First-principles data

When an O atom (bonded to 1 In, 1 Ga and 1 Zn; 3.91 Å from the defect) at an O vacancy holding one H (charge +1; as H on metal; the missing O was bonded to 2 In, 1 Ga and 1 Zn; nearest metals Zn at 2.1 Å, Ga at 2.2 Å, In at 2.6 Å, In at 2.7 Å and Ga at 3.3 Å) in a-InGaZnO₄ at a low density of 4.75 g/cm³ is calculated with r2SCAN (remark: not checked against measurements; a learned potential made the glass; without the cell's charged background, about 0.2 eV higher per unit of positive charge; with the core hole its sign may differ), the O 1s binding energy shift in the initial-state approximation, relative to the O mean in the pristine film is -0.26 eV and the initial-state O 1s core-level binding energy shift relative to the same atom in the defect-free structure is 0.02 eV.